crystal & case & theory & largest Nd–ligand distance in the first coordination shell [Å] & out-of-plane strain normal to (001) [%] \\
\hline
perovskite neodymium gallate & (001) in-plane biaxial strain of +2% & GGA-PBEsol & 2.707 & -1.873 \\